First-principles data

crystal & system & functional & remark & quadrupole coupling constant C_Q of ¹¹⁵In [MHz] & η$_{Q}$ \\
\hline
In-Ga-Zn oxide (amorphous, 3:1:1 metal atomic ratio) & In atom (neighbours O at 2.02, 2.07, 2.10 and 2.10 Å; nearest metal Ga at 3.13 Å; 2.7 Å from the defect) at an O vacancy (charge +2; the missing O was bonded to 3 In; nearest metals In at 2.6 Å, In at 2.6 Å, In at 2.7 Å, In at 3.1 Å and In at 3.5 Å) & LAK on r2SCAN geometries & such values missed their lab check, which had only other elements; a learned potential made the glass & 634 & 0.32 \\